Computed values

crystal; method; remark; Schwoebel barrier for exchange at the step edge (descent saddle less terrace saddle) [eV]
one Ta adatom at the triangular-microfaceted B step of the Cu(111) surface; r2SCAN+rVV10; "this method missed its lab check on barriers; the adatom is metastable, as it's lower once it enters or rearranges the surface; functionals disagree on its spin"; -0.016